[DFT-PBEsol] α-cristobalite SiO2(101) with 4.9 single silanols per nm², band of the Si-O stretch of OH bonded to Si (mixed with the bend of OH bonded to Si; motion of the slab's own bonds; 6 modes per cell) at the reacting site before the step O-H* + HfCp(NMe2)3 → O-Hf(C5H5)(NMe2)2* + HNMe2, 1.6 nm² cell (remark: such values missed their lab check in r2SCAN+rVV10): intensity-weighted mean harmonic frequency = 906 cm^-1